Simulation summary

[r²SCAN+D3(BJ)] (010)-oriented orthorhombic YTaN2O surface [Pmc21, #26], 12.2 Å slab (remark: doubtful: it includes the strain energy of another functional's geometry): E_surf = 1.19 J m-2
[vdW-DF-C09] BaCaZnAs2 [Cmc21], (110) surface, 12.5 Å film (remark: doubtful: it includes the strain energy of another functional's geometry): E_surf = 1.16 J m-2
[r²SCAN] (110)-oriented monoclinic Rh3Cu7 surface [C2/m, #12], 10.5 Å slab: E_surf = 2.04 J m-2
[optPBE-vdW] (11-20)-oriented rhombohedral In3GaN4 surface [R-3m, #166], 6.4 Å slab (remark: doubtful: it includes the strain energy of another functional's geometry): E_surf = 1.35 J m-2
[r²SCAN+SOC] (11-20)-oriented hexagonal YSeF surface [P63/mmc, #194], 9.9 Å slab: E_surf = 0.84 J m-2
[r²SCAN] (110)-oriented tetragonal Y3Ru2Ni surface [P4/mmm, #123], 9.5 Å slab: E_surf = 1.65 J m-2
[PET-OMat-S (machine-learned potential)] (100)-oriented tetragonal EuFCl surface [P4/nmm, #129], 10.1 Å slab: E_surf = 0.39 J m-2
[LDA] (11-20)-oriented hexagonal Zr2N2Te surface [P63/mmc, #194], 5.5 Å slab (remark: doubtful: it includes the strain energy of another functional's geometry): E_surf = 1.45 J m-2
[HSE06] Ca4PtAu [P4/mmm], (101) surface, 8.1 Å film (remark: doubtful: it includes the strain energy of another functional's geometry): E_surf = 0.44 J m-2
[r²SCAN] (001)-oriented orthorhombic Sc2SiSe surface [Cmcm, #63], 7.4 Å slab: E_surf = 1.27 J m-2
[GGA-PBEsol] (10-10)-oriented hexagonal CsBr surface [P63/mmc, #194], 12.9 Å slab: E_surf = 0.14 J m-2
[HSE06] (10-10)-oriented trigonal Sr2Ni4GeSi surface [P-3m1, #164], 10.5 Å slab (remark: doubtful: it includes the strain energy of another functional's geometry): E_surf = 1.39 J m-2
[HSE12s] (001)-oriented tetragonal BaCuSe2 surface [P4/nmm, #129], 9.4 Å slab (remark: doubtful: it includes the strain energy of another functional's geometry): E_surf = 0.26 J m-2
[HISS] (001)-oriented orthorhombic YPd2Ga surface [Pnma, #62], 8.3 Å slab (remark: doubtful: it includes the strain energy of another functional's geometry): E_surf = 1.42 J m-2
[PET-MAD-S 1.6 (machine-learned potential)] (11-20)-oriented rhombohedral Hf2CSb surface [R-3m, #166], 10.1 Å slab: E_surf = 2.01 J m-2
[HSE06] (110)-oriented tetragonal Mg3BN3 surface [P4/mmm, #123], 4.4 Å slab: E_surf = 0.77 J m-2
[r²SCAN] (110)-oriented Heusler VNi2Al surface, 4.1 Å slab: E_surf = 2.04 J m-2
[LDA] Cs2Te3 [Immm], (100) surface, 6.6 Å film (remark: doubtful: it includes the strain energy of another functional's geometry): E_surf = 0.49 J m-2
[r²SCAN+SOC] (110)-oriented cubic LaYAg2 surface [Fm-3m, #225], 7.8 Å slab (remark: doubtful: it includes the strain energy of another functional's geometry): E_surf = 0.94 J m-2
[MACE-MPA-0 (machine-learned potential)] LaIrAuGa2 [P4/nmm], (100) surface, 4.3 Å film: E_surf = 0.83 J m-2
[GGA-PBEsol] (100)-oriented orthorhombic KP surface [P212121, #19], 12.0 Å slab: E_surf = 0.45 J m-2
[HSE06] SnTe2 [P-3m1], (10-10) surface, 11.1 Å film (remark: doubtful: it includes the strain energy of another functional's geometry): E_surf = 0.31 J m-2
[vdW-DF-C09] (110)-oriented cubic TaMnCo2 surface [Fm-3m, #225], 6.2 Å slab (remark: doubtful: it includes the strain energy of another functional's geometry): E_surf = 2.96 J m-2
[r²SCAN] Hf2CSe [R3m], (11-20) surface, 10.1 Å film: E_surf = 2.14 J m-2
[GGA-PBEsol] CrGe2 [Pnma], (001) surface, 4.1 Å film: E_surf = 1.87 J m-2
[r²SCAN] InSn3 [P-6m2], (11-20) surface, 8.2 Å film (remark: doubtful: it includes the strain energy of another functional's geometry): E_surf = 0.34 J m-2
[r²SCAN+D3(BJ)-ATM] (11-20)-oriented trigonal NaLiCuF6 surface [P312, #149], 10.1 Å slab (remark: doubtful: it includes the strain energy of another functional's geometry): E_surf = 0.58 J m-2
[r²SCAN] (11-20)-oriented rhombohedral LuLaO2 surface [R-3m, #166], 5.1 Å slab: E_surf = 1.56 J m-2
[OFR2] ZrNbNO3 [P21], (100) surface, 10.0 Å film (remark: doubtful: it includes the strain energy of another functional's geometry): E_surf = 1.34 J m-2
[GGA-PBEsol] (10-10)-oriented trigonal CaPb2Te3 surface [P-3m1, #164], 11.8 Å slab: E_surf = 0.53 J m-2
[r²SCAN] (010)-oriented monoclinic MoNiB2 surface [P21/m, #11], 12.1 Å slab: E_surf = 3.22 J m-2
[r²SCAN] (100)-oriented orthorhombic HfCoGe surface [Pnma, #62], 12.8 Å slab: E_surf = 2.30 J m-2